First-principles data

With B3LYP-D4/C-PCM, we obtain for the intermediate in the aqueous cleavage of the Ti-N bond of TiF3-NH2 (a cluster model of the oxidised surface of a nitride of Ti) by F⁻ (3 further explicit waters, etchant at 1 mol/L, a path on which the metal first binds the new group; at this point: with the bond whole and a new group other than water on the metal) a Ti–N_LG distance (LG: leaving group) of 2.308 angstrom, a new Ti–O bond length of 1.825 angstrom and an angle between the newly bound group and the leaving group at the reaction center of 177 °.
With transition-state theory on r2SCAN+rVV10, we obtain for the reaction O-H* + Ru(EtCp)2 → O-Ru(EtCp)* + EtCpH (Ru(EtCp)2 = bis(ethylcyclopentadienyl)ruthenium) at a full inhibitor layer of acetic acid (bound by AcOH + OH* → C2H3O2* + H2O; 4.1 per nm²), less one molecule per cell, on amorphous TiO2 with 4.1 OH per nm² (1.46 nm² cell, gas at 10 Pa) (remark: not checked against measurements; an unconfirmed saddle; one patch of a glass that a learned potential made; the separated products may be too high; with estimated vibrations) a log10 of the net turnover frequency in s⁻¹ at 150 °C, neglecting competing reactions of -14.8, a log10 of the net turnover frequency in s⁻¹ at 250 °C, neglecting competing reactions of -12.7 and a log10 of the net turnover frequency in s⁻¹ at 350 °C, neglecting competing reactions of -10.7.
With r2SCAN + T-matrix, we obtain for substitutional Te in alpha-Ge (q = +2) (remark: not checked against measurements) a resonance frequency for phonon scattering of 4.9 THz.
Calculations on the etch step (*Si)SiF3 + HF(g) → *SiH + SiF4(g) (HF breaking the last Si-Si back bond; once the site has reacted with 2 F2) on Si(111) with every top Si atom bearing a single F (periodic surface cell, 1.15 nm² in area) with transition-state theory on ωB97M-V//r2SCAN+rVV10 with a CCSD(T) cluster correction (remark: r2SCAN+rVV10 missed its lab check on barriers; a lower path may exist; an adsorbed atom starts beneath the surface) yield a log10(rate/s⁻¹) per free site, from the gas at 1 Torr and 25 °C of -24.3, a log10(rate/s⁻¹) per free site, from the gas at 1 Torr and 250 °C of -12.7, a log10(rate/s⁻¹) per free site, from the gas at 1 Torr and 600 °C of -6.5, a base-10 logarithm of the forward rate constant in s⁻¹ at 25 °C, with the adsorbed state as the initial state of -17.4 and a base-10 logarithm of the forward rate constant in s⁻¹ at 250 °C, with the adsorbed state as the initial state of -4.6.
Calculations on Cu at the Zn position in B4 ZnO (charge 0, spin 1/2, about Cs symmetry, nucleus: O with 1 Cu at 1.89 Å and 3 Zn at 1.99 Å, 1.89 Å from the atom with the most spin) with HSE (remark: its structure isn't quite that of the measured centre) yield an oxygen-17 hyperfine interaction tensor eigenvalue closest to zero of -24.8 MHz, a ¹⁷O principal hyperfine coupling constant (middle by magnitude) of -24.8 MHz, a ¹⁷O HFC principal value A<sub>ii</sub> (greatest in magnitude) of -77.2 MHz and a core-polarisation term of the isotropic ¹⁷O HFCC of 13.8 MHz.
Calculations on the reaction [CH3O3S]* + HfCp(NMe2)3 → NMe2* + [CH3O3S]Hf(C5H5)(NMe2)2 (HfCp(NMe2)3 = (cyclopentadienyl)tris(dimethylamido)hafnium) at a full inhibitor layer of methanesulfonic acid (bound by MeSO3H + NH2* → CH3SO3* + NH3; 3.4 per nm²), less one molecule per cell, on amorphous Si3N4 with 4.3 NH2 and 4.3 NH per nm² (1.16 nm² cell, gas at 10 Pa) with transition-state theory on rev-vdW-DF2//r2SCAN+rVV10 (remark: not checked against measurements; a higher saddle may lie on the way; an unconfirmed saddle; its edge-sharing tetrahedra may be unusually reactive; one patch of a glass that a learned potential made; the slab has a lower form; with estimated vibrations) yield a log10(k/s⁻¹) from the adsorbed state at 250 °C of -20.4.
With r2SCAN+rVV10, we obtain for a single Ru adatom on a pseudomorphic Ag overlayer two atomic layers thick on Ru(0001) (remark: this method missed its lab check on metal adatoms; the added element's arrangement is assumed; one such structure, met by chance) an adsorption energy from the isolated gas-phase atom, surface-incorporated or rearranged configuration of -3.118 eV.
Calculations on Co substituting for Si at the Σ3 (112)[1-10] symmetric tilt grain boundary in fluorite CoSi2 (solute coverage of 0.96 nm⁻²) with LDA + Landauer transport (remark: the same calculation in r2SCAN missed its lab check on pure metals' clean boundaries; what a magnetic solute adds depends strongly on the functional; the functionals differ on the solute's moment; may not be converged) yield an impurity-induced excess boundary resistance (resistance × area) of 0.020 fΩ m², an area-normalized resistance of 1.60 fΩ m², an average reflection probability R of 56.8 % and a ballistic Landauer conductance per unit area of 0.3542 ×10¹⁵ S/m².
Calculations on Ru on Hf's site in monoclinic HfO2 (P21/c) (charge -3, spin 1/2, about C1 symmetry, nucleus: O with 2 Hf at 1.93 to 1.94 Å, 3.13 Å from the atom with the most spin) with r2SCAN on HSE06 geometries (remark: this charge is never the stable one; in a test radical the isotropic part was over 25% off the all-electron value) yield an isotropic ¹⁷O hyperfine constant A<sub>iso</sub> of -2.90 MHz and a ¹⁷O anisotropic HFCC A<sub>aniso</sub> (A∥ = A<sub>iso</sub> + 2A_aniso) of -0.99 MHz.
Calculations on a free-standing (110) slab of cubic (Fm-3m) ZrO<sub>2</sub> with 8 cation layers (each surface carrying 3 added H<sub>2</sub>O per 36 Å²) with PBEsol on r2SCAN+rVV10 geometries (remark: the same calculation in r2SCAN+rVV10 missed its lab check; the film left that phase as it relaxed, and what it became depends on the search; rough, as the bare film leaves this phase) yield a total-energy change on adsorption per H<sub>2</sub>O added to the pristine slab (negative if stabilizing) of -1.295 eV.
With optB88-vdW//rev-vdW-DF2, we obtain for B2 adsorbed on Si-terminated MnP-type RhSi(011) (axes b < a < c) (remark: the same calculation in rev-vdW-DF2 missed its lab check) a reaction energy of formation from gaseous BH<sub>3</sub> and gaseous H<sub>2</sub> of -0.39 eV.
Calculations on the reaction Si-H + NH3 → Si-NH2 + H2 of one molecule with one Si-H bond in hydrogenated silicon nitride glass (SiN:H, H atomic fraction 20%) represented by Si<sub>44</sub>N<sub>62</sub>H<sub>26</sub> (at one 1.48 Å bond selected for a low transition-state energy, attacked Si coordinated by H (1.48 Å) and three N (1.72, 1.73 and 1.75 Å), leaving H by 1 Si) with PBE0-D3(BJ) on r2SCAN+rVV10 geometries (remark: the glass is a bond-switching model; the highest of 2 saddles) yield a calculated HOMO–LUMO gap of the transition-state cell at Γ of 5.17 eV.
With B2GP-PLYP-D3(BJ)//ωB97X-D3(BJ), we obtain for gaseous tBuNHNH2 (name: tert-butylhydrazine) an ionization energy without geometry relaxation of 8.92 eV and an adiabatic ionization energy (AIE) of 7.15 eV.
Calculations on the ligand-exchange equilibrium [NbO(OH)₃(H₂O)₂] + H₃PO₄ ⇌ [NbO(H₂PO₄)(OH)₂(H₂O)₂] + H₂O in water (ligand, in any protonation state: phosphate) with ωB97M-V/SMD//B3LYP-D4 with no outer waters (remark: not checked against measurements, and ωB97M-V/SMD's mean absolute error on binding constants is 8.1 log units) yield a common logarithm of the reaction equilibrium constant at 25 °C of 6.6 and a Δ<sub>r</sub>G° at 25 °C of -37.6 kJ mol⁻¹.
Calculations on a Zn atom (bonded to 4 O; 3.63 Å from the defect) at an O vacancy holding two H (charge +2; as one H on metal and a hydroxyl; the missing O was bonded to 1 In and 3 Zn; nearest metals Zn at 2.0 Å, Zn at 2.3 Å, Zn at 2.4 Å, In at 2.4 Å and Zn at 3.2 Å) in amorphous indium zinc oxide with an atomic In:Zn ratio of 1:3 with HSE06 on r2SCAN geometries (remark: such values missed their lab check; a learned potential made the glass) yield a ⁶⁷Zn quadrupole coupling constant (C_Q) of -18.3 MHz.
With transition-state theory on ωB97M-V//r2SCAN+rVV10, we obtain for the ligand transfer F* + AlCl(CH3)2 → Cl* + AlF(CH3)2, which hands Cl to a top Al atom (originally bonded to 6 F) on α-AlF3(01-12) at its sixfold site (1.92 nm² cell) (remark: r2SCAN+rVV10 missed its lab check on barriers; a higher saddle may lie on the way; a lower path may exist; the products lie above the transition state) a base-10 logarithm of the forward rate constant in s⁻¹ at 150 °C, with the adsorbed state as the initial state of -2.3, a base-10 logarithm of the forward rate constant in s⁻¹ at 250 °C, with the adsorbed state as the initial state of 0.5 and a base-10 logarithm of the forward rate constant in s⁻¹ at 350 °C, with the adsorbed state as the initial state of 2.4.